Computed values

- amorphous HfO2 film surface with an areal OH density of 6.7/nm², bis(cyclopentadienyl)cobalt adsorbed, lateral cell area 1.19 nm², under 10 Pa of gas: transition-state theory on optB88-vdW//r2SCAN+rVV10 (remark: not checked against measurements; one patch of a glass that a learned potential made) log10 of the equilibrium fractional coverage by the intact molecule, ignoring reactions (250 °C) -2.7